Task: estimate the r2SCAN result for silver hexafluorotantalate (AgTaF₆) (R-3m) (remark: doubtful).
Answer: hole mass (harmonic mean over directions) 4.253 m_e